First-principles data

Q: What does r2SCAN with semicore states give for a Zn atom (bonded to 3 O at 1.85 to 1.93 Å) in a-GaZnO (Ga:Zn = 2:1) (non-defective cell, melt-quench realization 8) (remark: such values missed their lab check; a learned potential made the glass)?
A: The quadrupole coupling C_Q of ⁶⁷Zn is 49.2 MHz.

Task: estimate the LAK on r2SCAN geometries result for a Zn atom (bonded to 4 O; 3.12 Å from the defect) at interstitial H (charge -1; as H on metal; nearest metals Zn at 1.6 Å, In at 1.8 Å, Zn at 2.4 Å, Zn at 2.9 Å and Zn at 3.1 Å) in a-InZnO (In:Zn = 1:2) (remark: such values missed their lab check; a learned potential made the glass; usually not the lowest form at this charge; the sign means little, as η is near 1).
Answer: quadrupole coupling C_Q of ⁶⁷Zn 19.8 MHz

Q: What does LAK on r2SCAN geometries give for a Zn atom (bonded to 5 O at 1.92 to 2.39 Å) in amorphous 1:1:4 indium-gallium-zinc oxide (non-defective cell, melt-quench realization 5) (remark: such values missed their lab check; a learned potential made the glass)?
A: The quadrupole coupling C_Q of ⁶⁷Zn is -27.4 MHz.

Q: What does HSE06 on r2SCAN geometries give for a Zn atom (neighbours O at 1.94, 1.95 and 2.01 Å; H at 1.61 Å; nearest metal Zn at 2.93 Å; 1.61 Å from the defect) at interstitial H (charge -1; as H on metal; nearest metals Zn at 1.6 Å, Ga at 1.7 Å, Ga at 3.1 Å, Zn at 3.2 Å and Zn at 3.4 Å) in a-GaZnO (Ga:Zn = 1:5) (remark: such values missed their lab check; a learned potential made the glass; usually not the lowest form at this charge)?
A: The quadrupole coupling C_Q of ⁶⁷Zn is -10.4 MHz and the field-gradient asymmetry η is 0.25.

Q: What does LAK on r2SCAN geometries give for a Zn atom (bonded to 4 O at 1.92 to 2.13 Å) in amorphous In-Ga-Zn oxide (In:Ga:Zn = 2:1:2) (defect-free, quenched sample 7) (remark: such values missed their lab check; a learned potential made the glass)?
A: The quadrupole coupling C_Q of ⁶⁷Zn is 27.3 MHz.

Q: What does LAK on r2SCAN geometries give for a Zn atom (bonded to 3 O; to 4 O without the defect; 2.51 Å from the defect) at interstitial H (charge -1; as a hydroxyl; nearest metals Zn at 2.4 Å, Zn at 2.4 Å, Zn at 2.5 Å, In at 2.5 Å and In at 3.1 Å) in amorphous In-Zn oxide (In:Zn = 5:1) (remark: such values missed their lab check; a learned potential made the glass; metals trap two of the electrons, and in HSE06 such forms are almost never as stable as charge +1; includes a lasting rearrangement of the glass; the sign means little, as η is near 1)?
A: The quadrupole coupling C_Q of ⁶⁷Zn is 14.5 MHz.

Task: estimate the LAK on r2SCAN geometries result for a Zn atom (bonded to 4 O at 1.90 to 2.06 Å) (the lower in coupling of 2 such) in amorphous Ga-Zn oxide (Ga:Zn = 1:1) (defect-free, quenched sample 3) (remark: such values missed their lab check; a learned potential made the glass).
Answer: quadrupole coupling C_Q of ⁶⁷Zn -26.0 MHz

Task: estimate the r2SCAN meta-GGA result for a Zn atom (bonded to 4 O; 3.30 Å from the defect) at an O vacancy (charge +2; the missing O was bonded to 2 Ga and 1 Zn; nearest metals Ga at 1.9 Å, Zn at 2.3 Å, Ga at 2.6 Å, Zn at 3.2 Å and Zn at 3.2 Å) in amorphous 1:2:1 indium-gallium-zinc oxide (remark: such values missed their lab check; a learned potential made the glass).
Answer: quadrupole coupling C_Q of ⁶⁷Zn -8.4 MHz and field-gradient asymmetry η 0.51

Q: What does LAK on r2SCAN geometries give for a Zn atom (bonded to 4 O; 3.18 Å from the defect) at an O vacancy (charge +2; the missing O was bonded to 4 In; nearest metals In at 2.2 Å, In at 2.3 Å, In at 2.4 Å, In at 2.8 Å and Zn at 3.2 Å) in a-InZnO (In:Zn = 1:1) (remark: such values missed their lab check; a learned potential made the glass)?
A: The quadrupole coupling C_Q of ⁶⁷Zn is 34.5 MHz.

Q: What does r2SCAN meta-GGA give for a Zn atom (bonded to 5 O; 2.69 Å from the defect) at interstitial H (charge -1; as H on metal; nearest metals In at 1.8 Å, In at 2.0 Å, Zn at 2.5 Å, Zn at 2.7 Å and In at 2.9 Å) in amorphous 5:1:3 indium-gallium-zinc oxide (remark: such values missed their lab check; a learned potential made the glass; usually not the lowest form at this charge)?
A: The quadrupole coupling C_Q of ⁶⁷Zn is -14.3 MHz and the field-gradient asymmetry η is 0.33.

Task: estimate the LAK on r2SCAN geometries result for a Zn atom (bonded to 5 O; to 4 O without the defect; 3.53 Å from the defect) at an O vacancy (charge +2; the missing O was bonded to 1 In, 1 Ga and 1 Zn; nearest metals Zn at 1.9 Å, In at 2.2 Å, Zn at 2.5 Å, Ga at 3.1 Å and Zn at 3.4 Å) in non-crystalline InGaZnO4 formed by cooling at 270 kelvin per picosecond (remark: such values missed their lab check; a learned potential made the glass; includes a lasting rearrangement of the glass).
Answer: quadrupole coupling C_Q of ⁶⁷Zn -23.6 MHz

Task: estimate the r2SCAN meta-GGA result for a Zn atom (bonded to 3 O and 1 H; to 4 O without the defect; 1.70 Å from the defect) at interstitial H (charge -1; as H on metal; nearest metals Zn at 1.7 Å, Zn at 1.7 Å, Zn at 2.6 Å, Ga at 2.7 Å and Zn at 2.7 Å) in a-GaZnO (Ga:Zn = 1:2) (remark: such values missed their lab check; a learned potential made the glass; usually not the lowest form at this charge).
Answer: quadrupole coupling C_Q of ⁶⁷Zn 18.8 MHz and field-gradient asymmetry η 0.62